Calculations on Ag2InMgSr12 (space group Cmmm) with DFT (r2SCAN) yield a lattice parameter along the a axis of 8.165 angstrom, a cell length b of 21.06 angstrom, a unit-cell edge length c of 8.189 angstrom, a mass density of 3.317 g/cc and an avg. NN distance rNN of 3.610 angstrom. Calculations on Pt4Rh3 (space group Immm) ([001] axis strained uniaxially by +1.2%) with DFT (r2SCAN) yield a lattice parameter along the a axis of 2.742 angstrom, a cell length b of 3.856 angstrom, a unit-cell edge length c of 19.49 angstrom, a mass density of 17.56 g/cc, an avg. NN distance rNN of 2.737 angstrom and a minimum first-shell coordination distance d_min of Rh of 2.735 angstrom. Calculations on Mg2AgF5 (space group Cmcm) with hybrid DFT (HSE06) yield a lattice parameter along the a axis of 3.896 angstrom, a cell length b of 10.32 angstrom, a unit-cell edge length c of 10.10 angstrom, a mass density of 4.114 g/cc, an avg. NN distance rNN of 2.040 angstrom and a minimum first-shell coordination distance d_min of Ag of 2.417 angstrom. With DFT (r2SCAN), we obtain for ZrWTi3C5 (space group R3m) a lattice parameter along the a axis of 3.120 angstrom, a unit-cell edge length c of 38.30 angstrom, a mass density of 7.385 g/cc and an avg. NN distance rNN of 2.191 angstrom.